Formula & Case & Method & Remark & E(Lu at site) − E(Lu at mid-film), negative if favorable [eV per Lu] \\
\hline
t-HfO2 (101) slab in vacuum (P42/nmc, 6 cation layers) & indexed on a 3.6 × 3.6 × 5.2 Å cell, bare, doped with 2 Lu for Hf and 1 O vacancy per 45 Å² cell, dopants in the outermost cation layer & LDA on r2SCAN+rVV10 geometries & the same calculation in r2SCAN+rVV10 missed its lab check; the doped film is only metastable; includes the doped film's leaving its phase with the dopants in the middle & -0.016 \\
freestanding (100)-oriented Hf0.5Zr0.5O2 thin film 6 cation layers thick, cut from the ferroelectric orthorhombic Pca2_1 phase & polar axis c, Hf and Zr in alternate planes, 1×2 cell, bare, doped with 2 Lu for Hf and 1 O vacancy per 51 Å² cell, dopants in the outermost cation layer at the face with the lower vacuum level before doping & r2SCAN on r2SCAN+rVV10 geometries & the same calculation in r2SCAN+rVV10 missed its lab check; the doped film is only metastable; includes a rearrangement of a face with the dopants in the middle & -0.281 \\